Computed values

| Compound | Space group | System | Method | Remark | Result |
|---|---|---|---|---|---|
| ordered Hf0.5Zr0.5O2 | Pc, #7 | (Y_Zr–V_O) defect complex, polar orthorhombic phase, Hf and Zr in alternate (001) planes, charge +2, spin 1/2, on the O site with 1 Hf and 2 Zr at a mean 2.11 Å, about C1 symmetry, nucleus: O with 1 Zr at 2.13 Å, 2 Hf at 2.18 Å and 1 Y at 2.79 Å, 2.62 Å from the atom with the most spin | PBEsol on HSE06 geometries | - | a_iso(¹⁷O) -6.56 MHz; ¹⁷O anisotropic HFCC A_aniso (A∥ = A_iso + 2A_aniso) -7.92 MHz; ¹⁷O quadrupolar coupling constant CQ -1.49 MHz; Voronoi spin population of the atom 0.050 electrons |
| MgO | Fm-3m | Ga on Mg's site next to Li on Mg's site, charge +1, spin 1/2, about Cs symmetry, nucleus: O with 6 Mg at 2.08 to 2.15 Å, 2.92 Å from the atom with the most spin, mean of 2 alike | r2SCAN on HSE06 geometries | HSE06, which gave the structure, may spread the hole too far; in a test radical the isotropic part was over 25% off the all-electron value | a_iso(¹⁷O) -5.01 MHz; ¹⁷O anisotropic HFCC A_aniso (A∥ = A_iso + 2A_aniso) -7.77 MHz |
| monoclinic ZrO2 | P21/c, #14 | (Ta_Zr–H_i) defect complex, charge -1, spin 1/2, about C1 symmetry, nucleus: O with 3 Zr at 2.15 to 2.20 Å, 1 H at 2.25 Å and 1 Ta at 2.25 Å, 2.25 Å from the atom with the most spin | r2SCAN on HSE06 geometries | in a test radical the isotropic part was over 25% off the all-electron value | a_iso(¹⁷O) -0.43 MHz; ¹⁷O anisotropic HFCC A_aniso (A∥ = A_iso + 2A_aniso) -2.01 MHz |
| beta-Ga2O3 | C2/m | Be on Ga's site next to S on O's site, charge 0, spin 1/2, on the Ga site with 4 O at a mean 1.84 Å and the O site with 3 Ga at a mean 1.91 Å, about Cs symmetry, nucleus: O with 1 Be at 1.61 Å and 2 Ga at 1.84 to 1.93 Å, 2.81 Å from the atom with the most spin, mean of 2 alike | PBEsol on HSE06 geometries | this charge is never the stable one | a_iso(¹⁷O) -7.73 MHz; ¹⁷O anisotropic HFCC A_aniso (A∥ = A_iso + 2A_aniso) -11.4 MHz; ¹⁷O quadrupolar coupling constant CQ 4.80 MHz; Voronoi spin population of the atom 0.071 electrons |
| quartz (SiO2) | P3221, #154 | (B_Si–K_i) defect complex, charge +1, spin 1/2, about C1 symmetry, nucleus: O with 2 Si at 1.60 to 1.62 Å, 2.48 Å from the atom with the most spin | HSE06 | - | a_iso(¹⁷O) -13.9 MHz; ¹⁷O anisotropic HFCC A_aniso (A∥ = A_iso + 2A_aniso) -11.0 MHz; ¹⁷O quadrupolar coupling constant CQ -4.95 MHz; quadrupole asymmetry parameter 0.09; Voronoi spin population of the atom 0.058 electrons; s-orbital spin population in the atom's PAW sphere 0.002 electrons |
| α-Al2O3 | - | (Zn_Al–H_i) defect complex, charge -1, spin 1/2, about C3 symmetry, nucleus: O with 3 Al at 1.81 to 1.91 Å and 1 Zn at 1.99 Å, 2.11 Å from the atom with the most spin, mean of 3 alike | HSE06 | this charge is never the stable one | a_iso(¹⁷O) -41.5 MHz; ¹⁷O anisotropic HFCC A_aniso (A∥ = A_iso + 2A_aniso) -10.4 MHz; ¹⁷O quadrupolar coupling constant CQ 2.04 MHz; quadrupole asymmetry parameter 0.64; Voronoi spin population of the atom 0.056 electrons; s-orbital spin population in the atom's PAW sphere 0.005 electrons |
| alpha-quartz GeO2 | P3121, #152 | (Hf_Ge–H_i) defect complex, charge 0, spin 1/2, about C1 symmetry, nucleus: O with 2 Ge at 1.73 to 1.78 Å, 1.78 Å from the atom with the most spin | r2SCAN on HSE06 geometries | this charge is never the stable one; in a test radical the isotropic part was over 25% off the all-electron value | a_iso(¹⁷O) -40.0 MHz; ¹⁷O anisotropic HFCC A_aniso (A∥ = A_iso + 2A_aniso) -3.91 MHz |
| HfO2 | Pca21 | interstitial O next to interstitial O, charge +1, spin 1/2, about C1 symmetry, nucleus: O with 1 O at 1.43 Å and 2 Hf at 2.07 to 2.11 Å, part of the defect, 2.54 Å from the atom with the most spin | DD-PBE0 on HSE06 geometries | this charge is never the stable one; the electron may be partly the host's own | a_iso(¹⁷O) -0.34 MHz; ¹⁷O anisotropic HFCC A_aniso (A∥ = A_iso + 2A_aniso) -4.65 MHz; ¹⁷O quadrupolar coupling constant CQ -17.8 MHz; Voronoi spin population of the atom 0.020 electrons |
| hexagonal La2O3 | P-3m1, #164 | (Si_La–O_i) defect complex, charge 0, spin 1/2, about C1 symmetry, nucleus: O with 4 La at 2.31 to 2.54 Å, part of the defect, 5.75 Å from the atom with the most spin | r2SCAN on HSE06 geometries | this charge is never the stable one; in a test radical the isotropic part was over 25% off the all-electron value | a_iso(¹⁷O) 0.00 MHz; ¹⁷O anisotropic HFCC A_aniso (A∥ = A_iso + 2A_aniso) -0.07 MHz |
| cubic Y2O3 | - | Fe_Y defect, charge -2, spin 3/2, on the Y site with 6 O at a mean 2.28 Å, about C1 symmetry, nucleus: O with 1 Fe at 2.14 Å and 3 Y at 2.22 to 2.28 Å, 2.14 Å from the atom with the most spin | DD-PBE0 on HSE06 geometries | - | a_iso(¹⁷O) -3.46 MHz; ¹⁷O anisotropic HFCC A_aniso (A∥ = A_iso + 2A_aniso) 1.04 MHz; ¹⁷O quadrupolar coupling constant CQ -1.64 MHz; Voronoi spin population of the atom 0.012 electrons |
| ZnO | - | (Ag_Zn–Sn_Zn) defect complex, charge +2, spin 1/2, about C1 symmetry, nucleus: O with 3 Zn at 1.98 Å and 1 Ag at 2.15 Å, 2.15 Å from the atom with the most spin | r2SCAN on HSE06 geometries | in a test radical the isotropic part was over 25% off the all-electron value | a_iso(¹⁷O) -49.3 MHz; ¹⁷O anisotropic HFCC A_aniso (A∥ = A_iso + 2A_aniso) -33.7 MHz |